La-Pd compound LaPd$_5$ (P6/mmm, No. 191), (21-31) surface; r²SCAN; surface energy: 1.5 J/m²
lanthanum bismuth selenide LaBiSe (P4/nmm, No. 129), (111) surface; r²SCAN; surface energy: 0.5 J/m²
Ba$_3$Fe$_3$NbSi$_2$O$_{14}$ (P321, No. 150), (11-20) surface; r²SCAN+U (remark: may be polar); surface energy: 1.0 J/m²
MgB$_2$O$_4$ (P2$_1$/c, No. 14), (012) surface; r²SCAN; surface energy: 1.2 J/m²
orthorhombic perovskite SrPbO$_3$, (121) surface; r²SCAN+rVV10; surface energy: 1.2 J/m²
Gd-Pd-Al compound Gd$_3$Pd$_6$Al$_2$ (Im-3m, No. 229), (110) surface; r²SCAN; surface energy: 1.4 J/m²
hexagonal NdNi6Ge4 (P-6m2, no. 187), (10-10) facet, nonmagnetic calculation; r²SCAN; surface energy: 1.5 J/m²
MoRh2 (Pnma), (113) surface; r²SCAN; surface energy: 2.8 J/m²
Al2C (P63/mmc), (10-10) surface; r²SCAN; surface energy: 1.3 J/m²
SrAu2As4 (Fddd), (013) surface; r²SCAN; surface energy: 0.5 J/m²
wurtz-stannite Cu$_2$HgSiS$_4$, (230) surface; r²SCAN+rVV10 (remark: perhaps lowered by a distortion); surface energy: 0.5 J/m²
molybdenum manganese boride Mo$_3$MnB$_4$ (Pmm2, No. 25), (111) surface; r²SCAN; surface energy: 2.7 J/m²